First-principles data

* NbTi3O8 in P-4m2, No. 115: WC electronic density of states near the Fermi level (within about 0.4 eV) 0.392 states/eV per atom, spin polarization ratio near the Fermi energy 47.07 %, highest spin moment of any atom 0.172 μ_B
* YMg in P-6m2, No. 187: r2SCAN meta-GGA polycrystalline transverse sound velocity 1.696 km/s, θD^el 186.2 K